formula, case, theory, remark, water coverage [H2O per nm²]
the (110) surface of monoclinic (P21/c) Hf0.5Zr0.5O2, "with water at a chemical potential of -1.0 eV from a free molecule's energy at 0 K, lowest termination found", r2SCAN+rVV10, not checked against measurements, 7.9